First-principles data

| Crystal | Space group | System | Functional | Result |
|---|---|---|---|---|
| V32N3(20-1) surface | P2/m | - | r2SCAN | specific surface energy 2.85 J/m^2 |
| Ca4MgSn3 | I4/mcm | - | r2SCAN | calculated VBM–CBM gap 0.00 eV |
| Y2Pt5Ga4 | P-3m1 | He(i) defect | r2SCAN | change in total magnetic moment of the cell on adding one He atom 0.00 μB |
| CuHg2AlTe4 | Pmn2_1 | - | r²SCAN+rVV10 | density 6.79 g/cm3; energy above the lowest-energy combination of other phases 7 meV per atom; atomisation energy per atom 2.68 eV atom⁻¹ |
| TiPt2Zn | Pmmn | - | r2SCAN | atomic volume 14.7 Å³/atom |
| Zr2N | P4_2/mnm | - | RPBE | hydrogen adsorption energy calculated with the RPBE functional -1.11 eV |
| NbV5C3(111) surface | C2/m | - | r2SCAN | specific surface energy 2.80 J/m^2 |
| Cu9O8(O2) | P2_1/c | - | r²SCAN+U+rVV10 | calculated direct band gap 1.16 eV |